LAK on r2SCAN geometries predicts that an O atom (bonded to 3 In; 2.69 Å from the defect) at an O vacancy holding one H (charge +1; as H on metal; the missing O was bonded to 4 In; nearest metals In at 2.2 Å, In at 2.3 Å, In at 2.3 Å, In at 2.6 Å and In at 3.9 Å) in amorphous In<sub>2</sub>O<sub>3</sub> (a-In<sub>2</sub>O<sub>3</sub>) (remark: such values missed their lab check; a learned potential made the glass) has a ¹⁷O quadrupolar coupling constant C_Q of -2.38 MHz.
DD-PBE0 on HSE06 geometries gives a Rh interstitial defect in monoclinic hafnium oxide (charge 0, spin 1/2, about C1 symmetry, nucleus: Rh with 5 O at 2.11 to 2.44 Å and 2 Hf at 2.46 to 2.52 Å, part of the defect and with the most spin) (remark: this charge is never the stable one) a net unpaired spin inside the atomic Voronoi polyhedron of 0.788 electrons.
PBEsol ΔSCF on r2SCAN geometries gives Re on Al's site in alpha-Al2O3 (R-3c) (charge -2, atom: O with 3 Al at 1.77 to 1.90 Å and 1 Re at 2.16 Å, 2.2 Å from the defect) (remark: such values missed their lab check) an O 1s binding energy shift with respect to the pristine bulk of -1.50 eV.
PBEsol predicts that Cl diffusion along the Σ11 (332)[1-10] symmetric tilt grain boundary in fcc Cu (remark: the same calculation in r2SCAN missed its lab check) has an E<sub>m</sub> of the Cl–vacancy complex on Cu sites, ∥ [1-10] of 0.75 eV, an E<sub>m</sub> of the Cl–vacancy complex on Cu sites, ∥ [11-3] of 1.28 eV, a Cl interstitial(cy) migration barrier along [1-10] of 0.28 eV and a Cl interstitial(cy) migration barrier along [11-3] of 1.51 eV.